First-principles data

Crystal, Space group, Case, Theory, Remark, Result
Rb4Pd3Ni3S8, #5, "(001) biaxial strain, ε∥ = +2%, ε⊥ = 0", GGA-PBEsol, doubtful, mh* (harmonic average over directions) 3.746 mₑ
Na2Cd3S4, #215, -, GGA-PBEsol, -, mh* (harmonic average over directions) 0.446 mₑ; G_VRH 14.45 GPa; Young's modulus E in the Hill approximation 38.89 GPa; elastic tensor component C11 62.12 GPa; elastic tensor component C12 32.03 GPa
BaPbZr2O6, #25, at a pressure of 2.5 GPa, GGA-PBEsol, doubtful, mh* (harmonic average over directions) 1.624 mₑ
SrPbTi2O6, #121, -, WC, doubtful, mh* (harmonic average over directions) 1.036 mₑ
SI2, P42/mnm, -, rSCAN, -, mh* (harmonic average over directions) 1.111 mₑ
ZrCl4, P2/c, -4.5% uniaxial strain along [010], LDA, doubtful, mh* (harmonic average over directions) 1.607 mₑ
Al2AsSb, #115, -, GGA-PBEsol, -, mh* (harmonic average over directions) 0.184 mₑ; G_VRH 33.18 GPa; Young's modulus E in the Hill approximation 84.39 GPa; elastic tensor component C11 112.5 GPa; elastic tensor component C12 26.22 GPa
LiPSe2, Cc, -, GGA-PBE, -, mh* (harmonic average over directions) 0.578 mₑ; G_VRH 13.54 GPa; Young's modulus E in the Hill approximation 32.94 GPa; Poisson's ratio (Voigt–Reuss–Hill average) 0.217; polycrystalline longitudinal elastic wave velocity vl 3.182 km s⁻¹
zinc-blende GeC, #216, -, GFN1-xTB (tight binding), -, mh* (harmonic average over directions) 0.433 mₑ
KLaTi2O6, Amm2, +1% uniaxial strain along [100], GGA-PBEsol, doubtful, mh* (harmonic average over directions) 1.164 mₑ
rhombohedral CdSnO3, -, biaxially strained by +3% in the (11-20) plane, GGA-PBEsol, doubtful, mh* (harmonic average over directions) 2.338 mₑ; ΔE vs. the undeformed cell 13.59 meV atom⁻¹
GeSi2, #74, at a pressure of 6 GPa, GGA-PBEsol, doubtful: the gap is so narrow that the bands may be inverted, mh* (harmonic average over directions) 0.193 mₑ
pyrochlore Lu2Ti2O7, -, at a pressure of 4 GPa, GGA-PBEsol, doubtful, mh* (harmonic average over directions) 1.147 mₑ
YSc2InN4, #166, -3.6% uniaxial deformation along [0001], GGA-PBEsol, -, mh* (harmonic average over directions) 0.587 mₑ; ΔE vs. the undeformed cell 16.50 meV atom⁻¹; uniaxial stress σ (positive in tension) -11.54 GPa
MgZn4O5, #12, +0.75% uniaxial deformation along [001], r²SCAN, doubtful, mh* (harmonic average over directions) 0.895 mₑ
KSrZrNbO6, #129, biaxially strained by +0.75% in the (001) plane, r²SCAN, doubtful, mh* (harmonic average over directions) 1.625 mₑ